Calculated properties

* α-cristobalite SiO2(101) with 4.9 Q3 silanols (single Si-OH) per nm², reaction O-Ni(C5H5)* + NH3 → O-Ni(NH2)* + CpH (co-reactant's ligand exchange; following O-H* + NiCp2 → O-Ni(C5H5)* + CpH; the grafted Ni is bonded to one O of the surface), surface supercell of 1.63 nm²: RPBE//r2SCAN+rVV10 (remark: r2SCAN+rVV10 missed its lab check on barriers) activation barrier (from the adsorbed state) 2.24 eV, transition-state energy (relative to the separated reactants) 1.81 eV, reverse barrier (from the adsorbed products) 0.67 eV, overall barrier (largest rise from any state to a later one, desorption included) 2.24 eV
* otherwise uncovered germanium (001) surface with 2×1 periodicity, reaction PH* → P* + H* (decomposition of an adsorbed fragment; the group's H moves to a surface Ge atom that is two bonds from its site) bridging the two atoms of one dimer (Ge and Ge), surface supercell of 2.56 nm²: HSE06-D3(BJ)//r2SCAN+rVV10 (remark: r2SCAN+rVV10 missed its lab check on barriers; other bonds change too; the surface rearranged as it relaxed) activation barrier 1.32 eV, reverse barrier 0.60 eV
* Si(111), with one H on each top Si atom, etch step (*Si)3SiH + NF2(g) → (*Si)3Si• + NHF2(g) (NF2• taking H), 1.15 nm² cell: RPBE//r2SCAN+rVV10 (remark: r2SCAN+rVV10 missed its lab check on barriers; semilocal DFT tends to lower or remove radicals' barriers) activation barrier (from the adsorbed state) 0.43 eV, transition-state energy (relative to the separated reactants) 0.50 eV, reverse barrier (from the adsorbed products) 0.29 eV, overall barrier (largest rise from any state to a later one, desorption included) 0.50 eV